Task: estimate the r2SCAN+U+rVV10 result for InFeO2Cl2 in Pmm2, No. 25.
Answer: exfoliation energy normalised by in-plane area 14.5 meV/Å^2, E_exf 32 meV per atom, vacuum level difference between the two sides of the monolayer 0.60 eV and geometric thickness of one layer (without vdW radii) 5.45 Å

Task: estimate the r2SCAN+rVV10 result for GaPSe4 in P2_1/c, No. 14.
Answer: exfoliation energy normalised by in-plane area 16.8 meV/Å^2, E_exf 71 meV per atom, ionization potential (IP) of the isolated layer 5.69 eV, monolayer EA 3.83 eV and geometric thickness of one layer (without vdW radii) 3.69 Å

Q: What does r2SCAN+rVV10 give for Th2H2TeSe2 in R-3m, No. 166?
A: The exfoliation energy normalised by in-plane area is 17.1 meV/Å^2, the E_exf is 36 meV per atom and the E_exf (lower-energy stacking) is 17.7 meV/Å^2.

Task: estimate the r2SCAN+rVV10 result for C17H11NdO11 in P-1, No. 2 (remark: 4f levels left out).
Answer: exfoliation energy normalised by in-plane area 23.1 meV/Å^2, E_exf 36 meV per atom, exfoliation energy without layer relaxation 30.7 meV/Å^2 and ionization potential (IP) of the isolated layer 5.92 eV

Q: What does r2SCAN+rVV10 give for Ta2BSe2 in R-3m, No. 166?
A: The exfoliation energy normalised by in-plane area is 24.8 meV/Å^2, the E_exf is 49 meV per atom, the single-layer electronic density of states at the Fermi energy is 0.30 per eV per atom, the single-layer work function Φ is 5.33 eV and the geometric thickness of one layer (without vdW radii) is 5.89 Å.

Q: What does r2SCAN+rVV10 give for LuAgP2S6 in P-31c?
A: The exfoliation energy normalised by in-plane area is 15.9 meV/Å^2, the E_exf is 54 meV per atom, the ionization potential (IP) of the isolated layer is 6.45 eV, the monolayer EA is 3.79 eV and the geometric thickness of one layer (without vdW radii) is 3.38 Å.

Q: What does r2SCAN+rVV10 give for GeSe2 in P2_1/c, No. 14?
A: The exfoliation energy normalised by in-plane area is 12.3 meV/Å^2, the E_exf is 61 meV per atom, the ionization potential (IP) of the isolated layer is 6.09 eV, the monolayer EA is 3.91 eV and the geometric thickness of one layer (without vdW radii) is 3.62 Å.

Task: estimate the r2SCAN+rVV10 result for MnGeTe4 in P2/m, No. 10.
Answer: exfoliation energy normalised by in-plane area 21.0 meV/Å^2, E_exf 91 meV per atom, E_exf (lower-energy stacking) 22.3 meV/Å^2, single-layer electronic density of states at the Fermi energy 0.38 per eV per atom and single-layer work function Φ 5.06 eV

Q: What does r2SCAN+rVV10 give for Nb3TaSe8 in R-3m, No. 166?
A: The exfoliation energy normalised by in-plane area is 22.4 meV/Å^2, the E_exf is 79 meV per atom, the E_exf (lower-energy stacking) is 24.7 meV/Å^2, the single-layer electronic density of states at the Fermi energy is 0.53 per eV per atom and the single-layer work function Φ is 5.04 eV.

Q: What does r2SCAN+rVV10 give for ZnPdBa2 in R3m, No. 160?
A: The exfoliation energy normalised by in-plane area is 37.2 meV/Å^2, the E_exf is 165 meV per atom, the single-layer electronic density of states at the Fermi energy is 0.93 per eV per atom, the single-layer work function Φ is 2.77 eV and the geometric thickness of one layer (without vdW radii) is 4.20 Å.

Q: What does r2SCAN+rVV10 give for ScYC in P2_1/m, No. 11?
A: The exfoliation energy normalised by in-plane area is 120.2 meV/Å^2, the E_exf is 418 meV per atom, the E_exf (lower-energy stacking) is 124.8 meV/Å^2, the single-layer electronic density of states at the Fermi energy is 0.63 per eV per atom and the single-layer work function Φ is 4.03 eV.

Task: estimate the r2SCAN+rVV10 result for BaNi2 in P21/m.
Answer: exfoliation energy normalised by in-plane area 32.6 meV/Å^2, E_exf 101 meV per atom, single-layer electronic density of states at the Fermi energy 0.99 per eV per atom, single-layer work function Φ 2.54 eV and single-layer total magnetization 0.94 μB per formula unit

Q: What does r2SCAN+rVV10 give for C5H3ClCuNS in P2_1/c, No. 14?
A: The exfoliation energy normalised by in-plane area is 16.2 meV/Å^2, the E_exf is 14 meV per atom, the ionization potential (IP) of the isolated layer is 3.92 eV and the monolayer EA is 2.48 eV.

Task: estimate the r2SCAN+rVV10 result for CdOHBr in P6_3mc, No. 186.
Answer: exfoliation energy normalised by in-plane area 45.0 meV/Å^2, E_exf 137 meV per atom, exfoliation energy without layer relaxation 65.8 meV/Å^2, vacuum level difference between the two sides of the monolayer 3.59 eV and geometric thickness of one layer (without vdW radii) 3.66 Å

Task: estimate the r2SCAN+rVV10 result for PtGeSe4 in C2/m.
Answer: exfoliation energy normalised by in-plane area 22.0 meV/Å^2, E_exf 84 meV per atom and ionization potential (IP) of the isolated layer 5.69 eV

Q: What does r2SCAN+rVV10 give for GaIrCa2 in R3m, No. 160?
A: The exfoliation energy normalised by in-plane area is 41.3 meV/Å^2, the E_exf is 161 meV per atom, the single-layer work function Φ is 2.87 eV, the geometric thickness of one layer (without vdW radii) is 3.58 Å and the relaxation strain of the exfoliated layer is 0.9 %.

Task: estimate the r2SCAN+rVV10 result for VTaSe4 in C2/m, No. 12.
Answer: exfoliation energy normalised by in-plane area 22.4 meV/Å^2, E_exf 79 meV per atom, single-layer electronic density of states at the Fermi energy 0.17 per eV per atom, single-layer band overlap 0.12 eV and single-layer work function Φ 5.41 eV

Task: estimate the r2SCAN+rVV10 result for KPb2C2O6F in P6_3/mmc, No. 194.
Answer: exfoliation energy normalised by in-plane area 40.4 meV/Å^2, E_exf 81 meV per atom, ionization potential (IP) of the isolated layer 5.47 eV and monolayer EA 1.76 eV

Q: What does r2SCAN+rVV10 give for PuHBrCl in R3m, No. 160?
A: The exfoliation energy normalised by in-plane area is 13.6 meV/Å^2, the E_exf is 45 meV per atom, the vacuum level difference between the two sides of the monolayer is 0.20 eV and the geometric thickness of one layer (without vdW radii) is 3.71 Å.

Task: estimate the r2SCAN+rVV10 result for SmBrClF in R3m (remark: 4f levels left out).
Answer: exfoliation energy normalised by in-plane area 12.1 meV/Å^2, E_exf 42 meV per atom, vacuum level difference between the two sides of the monolayer 0.05 eV, geometric thickness of one layer (without vdW radii) 3.71 Å and relaxation strain of the exfoliated layer 0.0 %

Task: estimate the r2SCAN+U+rVV10 result for MnPb2I6 in P-31m, No. 162.
Answer: exfoliation energy normalised by in-plane area 11.1 meV/Å^2, E_exf 64 meV per atom and E_exf (lower-energy stacking) 11.5 meV/Å^2

Q: What does r2SCAN+rVV10 give for B2S3 in P2_1/c, No. 14?
A: The exfoliation energy normalised by in-plane area is 13.2 meV/Å^2, the E_exf is 75 meV per atom, the ionization potential (IP) of the isolated layer is 6.71 eV, the monolayer EA is 3.66 eV and the geometric thickness of one layer (without vdW radii) is 1.84 Å.

Q: What does r2SCAN+rVV10 give for GdH2Br in R-3m, No. 166?
A: The exfoliation energy normalised by in-plane area is 15.0 meV/Å^2, the E_exf is 23 meV per atom, the ionization potential (IP) of the isolated layer is 5.73 eV and the monolayer EA is 3.83 eV.

Task: estimate the r2SCAN+rVV10 result for Nb2AgPS10 in C2/c, No. 15.
Answer: exfoliation energy normalised by in-plane area 19.1 meV/Å^2, E_exf 34 meV per atom, ionization potential (IP) of the isolated layer 5.40 eV, monolayer EA 3.84 eV and geometric thickness of one layer (without vdW radii) 10.34 Å

Q: What does r2SCAN+rVV10 give for IrCa2Ba in Cmcm, No. 63?
A: The exfoliation energy normalised by in-plane area is 47.0 meV/Å^2, the E_exf is 233 meV per atom, the single-layer electronic density of states at the Fermi energy is 0.37 per eV per atom, the single-layer work function Φ is 2.73 eV and the geometric thickness of one layer (without vdW radii) is 4.85 Å.

Task: estimate the r2SCAN+rVV10 result for Ti8MgS16 in P-3m1, No. 164.
Answer: exfoliation energy normalised by in-plane area 24.0 meV/Å^2, E_exf 39 meV per atom, single-layer electronic density of states at the Fermi energy 0.44 per eV per atom, single-layer work function Φ 5.61 eV and geometric thickness of one layer (without vdW radii) 8.98 Å

Task: estimate the r2SCAN+rVV10 result for Rh2SeSCl2 in Cm.
Answer: exfoliation energy normalised by in-plane area 18.7 meV/Å^2, E_exf 68 meV per atom, E_exf (lower-energy stacking) 19.0 meV/Å^2, vacuum level difference between the two sides of the monolayer 0.47 eV and geometric thickness of one layer (without vdW radii) 2.80 Å

Q: What does r2SCAN+rVV10 give for V2CTe2 in P-3m1, No. 164?
A: The exfoliation energy normalised by in-plane area is 26.5 meV/Å^2, the E_exf is 48 meV per atom, the single-layer electronic density of states at the Fermi energy is 0.40 per eV per atom, the single-layer work function Φ is 4.46 eV and the geometric thickness of one layer (without vdW radii) is 5.88 Å.

Q: What does r2SCAN+rVV10 give for OsHBrCl6 in P1, No. 1?
A: The exfoliation energy normalised by in-plane area is 12.4 meV/Å^2, the E_exf is 61 meV per atom, the vacuum level difference between the two sides of the monolayer is 0.53 eV and the geometric thickness of one layer (without vdW radii) is 3.46 Å.

Q: What does r2SCAN+U+rVV10 give for Mg3MnCl8 in R-3m?
A: The exfoliation energy normalised by in-plane area is 11.5 meV/Å^2, the E_exf is 44 meV per atom, the ionization potential (IP) of the isolated layer is 7.43 eV and the monolayer EA is 2.79 eV.

Task: estimate the r2SCAN+rVV10 result for MnCoNiS3 in P2_1/m, No. 11.
Answer: exfoliation energy normalised by in-plane area 22.4 meV/Å^2, E_exf 66 meV per atom, single-layer electronic density of states at the Fermi energy 0.24 per eV per atom, single-layer band overlap 0.66 eV and single-layer work function Φ 5.47 eV

Task: estimate the r2SCAN+rVV10 result for Cd2GeBr6 in P-31m, No. 162.
Answer: exfoliation energy normalised by in-plane area 12.3 meV/Å^2, E_exf 57 meV per atom, ionization potential (IP) of the isolated layer 6.81 eV and monolayer EA 3.33 eV